First-principles data

We ran detailed balance with unit sticking on optB88-vdW//rev-vdW-DF2 on AlCp adsorbed on Al/Cu-terminated θ-CuAl2(101) (remark: the same calculation in rev-vdW-DF2 missed its lab check on binding energies) and found that its log10 of the desorption rate constant in s⁻¹ at 200 °C is 0.0, its log10 of the desorption rate constant in s⁻¹ at 300 °C is 2.7 and its log10 of the desorption rate constant in s⁻¹ at 400 °C is 4.6.
When Mo(N(CH3)2)4 adsorbed on Si-terminated tetragonal MoSi2(112) is calculated with detailed balance with unit sticking on r2SCAN+rVV10//rev-vdW-DF2 (remark: the same calculation in rev-vdW-DF2 missed its lab check on binding energies; some starts fell apart, so it may be short-lived), the log10 of the desorption rate constant in s⁻¹ at 200 °C is -11.5, the log10 of the desorption rate constant in s⁻¹ at 300 °C is -5.5 and the log10 of the desorption rate constant in s⁻¹ at 400 °C is -1.3.
We ran detailed balance with unit sticking on optB88-vdW//rev-vdW-DF2 on Hhfac adsorbed on Al/Cu-terminated η2-CuAl(001) (axes b < c < a) (Hhfac: hexafluoroacetylacetone (enol)) (remark: the same calculation in rev-vdW-DF2 missed its lab check on binding energies) and found that its log10 of the desorption rate constant in s⁻¹ at 200 °C is -14.7, its log10 of the desorption rate constant in s⁻¹ at 300 °C is -8.8 and its log10 of the desorption rate constant in s⁻¹ at 400 °C is -4.7.
When AlCpCl2 adsorbed on Al-terminated D023-ZrAl3(110) is calculated with detailed balance with unit sticking on RPBE//rev-vdW-DF2 (remark: the same calculation in rev-vdW-DF2 missed its lab check on binding energies), the log10 of the desorption rate constant in s⁻¹ at 200 °C is 6.7, the log10 of the desorption rate constant in s⁻¹ at 300 °C is 8.6 and the log10 of the desorption rate constant in s⁻¹ at 400 °C is 9.9.
We ran detailed balance with unit sticking on rev-vdW-DF2 on SiCl3OC(CH3)(CHC(CH3)(O)) adsorbed on Ni/Si-terminated NiSi(010) (axes b < a < c) (remark: this method missed its lab check on binding energies; a lower, chelated state may have been missed) and found that its log10 of the desorption rate constant in s⁻¹ at 200 °C is -5.3, its log10 of the desorption rate constant in s⁻¹ at 300 °C is -0.9 and its log10 of the desorption rate constant in s⁻¹ at 400 °C is 2.2.
We ran detailed balance with unit sticking on rev-vdW-DF2 on Hf(N(CH3)2)3Cp adsorbed on Si-terminated HfSi(210) (axes b < c < a) (remark: this method missed its lab check on binding energies) and found that its log10 of the desorption rate constant in s⁻¹ at 200 °C is 4.2, its log10 of the desorption rate constant in s⁻¹ at 300 °C is 7.1 and its log10 of the desorption rate constant in s⁻¹ at 400 °C is 9.1.
When the Al(CH$_3$)F$_2$/Pt(111) adsorption system is calculated with detailed balance with unit sticking on optB88-vdW//rev-vdW-DF2 (remark: the same calculation in rev-vdW-DF2 missed its lab check on binding energies; a bond is so stretched that an adsorbate may be little more than its pieces), the log10 of the desorption rate constant in s⁻¹ at 200 °C is -1.1, the log10 of the desorption rate constant in s⁻¹ at 300 °C is 2.0 and the log10 of the desorption rate constant in s⁻¹ at 400 °C is 4.2.
We ran detailed balance with unit sticking on r2SCAN+rVV10//rev-vdW-DF2 on cyclo[C(CH$_3$)(SiI$_3$)CHCHCHCH]* on ZrSi$_2$(021), Si termination, indexed with c < a < b (remark: the same calculation in rev-vdW-DF2 missed its lab check on binding energies) and found that its log10 of the desorption rate constant in s⁻¹ at 200 °C is 5.3, its log10 of the desorption rate constant in s⁻¹ at 300 °C is 7.8 and its log10 of the desorption rate constant in s⁻¹ at 400 °C is 9.5.
We ran detailed balance with unit sticking on optB88-vdW//rev-vdW-DF2 on PH3 adsorbed on Al/Ru-terminated RuAl(110) (remark: the same calculation in rev-vdW-DF2 missed its lab check on binding energies; some starts fell apart, so it may be short-lived) and found that its log10 of the desorption rate constant in s⁻¹ at 200 °C is -1.5, its log10 of the desorption rate constant in s⁻¹ at 300 °C is 1.4 and its log10 of the desorption rate constant in s⁻¹ at 400 °C is 3.4.
When AlH$_2$(N(CH$_3$)$_2$) on the Al-terminated NiAl(100) surface is calculated with detailed balance with unit sticking on rev-vdW-DF2 (remark: this method missed its lab check on binding energies), the log10 of the desorption rate constant in s⁻¹ at 200 °C is -13.2, the log10 of the desorption rate constant in s⁻¹ at 300 °C is -7.7 and the log10 of the desorption rate constant in s⁻¹ at 400 °C is -3.8.
We ran detailed balance with unit sticking on rev-vdW-DF2 on Al(CH$_3$CH(CH$_2$)CH$_3$)F$_2$(ads) on Ni$_2$Al$_3$(10$\bar{1}$1) with outermost Al layer (remark: this method missed its lab check on binding energies) and found that its log10 of the desorption rate constant in s⁻¹ at 200 °C is -7.1, its log10 of the desorption rate constant in s⁻¹ at 300 °C is -2.8 and its log10 of the desorption rate constant in s⁻¹ at 400 °C is 0.3.
When the PF$_3$/Rh(100) adsorption system is calculated with detailed balance with unit sticking on RPBE//rev-vdW-DF2 (remark: the same calculation in rev-vdW-DF2 missed its lab check on binding energies), the log10 of the desorption rate constant in s⁻¹ at 200 °C is 3.9, the log10 of the desorption rate constant in s⁻¹ at 300 °C is 6.1 and the log10 of the desorption rate constant in s⁻¹ at 400 °C is 7.5.
When Al(Me-amd)(CH$_3$)$_2$ adsorption on the Al/Co-terminated (110) surface of CoAl (Me-amd: N,N'-dimethylacetamidinate) is calculated with detailed balance with unit sticking on r2SCAN+rVV10//rev-vdW-DF2 (remark: the same calculation in rev-vdW-DF2 missed its lab check on binding energies; a bond is so stretched that an adsorbate may be little more than its pieces; the slab's lower magnetic state isn't used), the log10 of the desorption rate constant in s⁻¹ at 300 °C is -0.4 and the log10 of the desorption rate constant in s⁻¹ at 400 °C is 2.6.
When PH$_3$ adsorbate on Mo$_5$Si$_3$(110), Si-terminated is calculated with detailed balance with unit sticking on optB88-vdW//rev-vdW-DF2 (remark: the same calculation in rev-vdW-DF2 missed its lab check on binding energies), the log10 of the desorption rate constant in s⁻¹ at 200 °C is 3.3, the log10 of the desorption rate constant in s⁻¹ at 300 °C is 5.6 and the log10 of the desorption rate constant in s⁻¹ at 400 °C is 7.1.
When CH$_2$CHCCH* on Si/Ti-terminated Ti$_5$Si$_3$(0001) is calculated with detailed balance with unit sticking on optB88-vdW//rev-vdW-DF2 (remark: the same calculation in rev-vdW-DF2 missed its lab check on binding energies; the program warned about an electronic state), the log10 of the desorption rate constant in s⁻¹ at 200 °C is -28.7, the log10 of the desorption rate constant in s⁻¹ at 300 °C is -20.4 and the log10 of the desorption rate constant in s⁻¹ at 400 °C is -14.6.
We ran detailed balance with unit sticking on rev-vdW-DF2 on Al(Me-amd)I2 adsorption on the Al/Ir-terminated (110) surface of IrAl (Me-amd: N,N'-dimethylacetamidinate) (remark: this method missed its lab check on binding energies; an adsorbate has partly split; some starts fell apart, so it may be short-lived) and found that its log10 of the desorption rate constant in s⁻¹ at 300 °C is -1.2 and its log10 of the desorption rate constant in s⁻¹ at 400 °C is 2.1.
When Ti(CH3CH(CH3)O)4 adsorbed on Si/Ti-terminated C54-TiSi2(131) (axes a < b < c) is calculated with detailed balance with unit sticking on rev-vdW-DF2 (remark: this method missed its lab check on binding energies), the log10 of the desorption rate constant in s⁻¹ at 200 °C is -17.5, the log10 of the desorption rate constant in s⁻¹ at 300 °C is -10.8 and the log10 of the desorption rate constant in s⁻¹ at 400 °C is -6.0.
We ran detailed balance with unit sticking on r2SCAN+rVV10//rev-vdW-DF2 on SiH$_3$N(C(CH$_3$)(NCH(CH$_3$)$_2$))(CH(CH$_3$)$_2$)(ads) on Cu(111) (remark: the same calculation in rev-vdW-DF2 missed its lab check on binding energies; a lower, chelated state may have been missed) and found that its log10 of the desorption rate constant in s⁻¹ at 200 °C is 3.1, its log10 of the desorption rate constant in s⁻¹ at 300 °C is 6.0 and its log10 of the desorption rate constant in s⁻¹ at 400 °C is 7.9.
When BH2N(C(CH3)(NCH3))(CH3) adsorbed on Co(0001) is calculated with detailed balance with unit sticking on optB88-vdW//rev-vdW-DF2 (remark: the same calculation in rev-vdW-DF2 missed its lab check on binding energies; a lower, chelated state may have been missed), the log10 of the desorption rate constant in s⁻¹ at 300 °C is -0.6 and the log10 of the desorption rate constant in s⁻¹ at 400 °C is 2.3.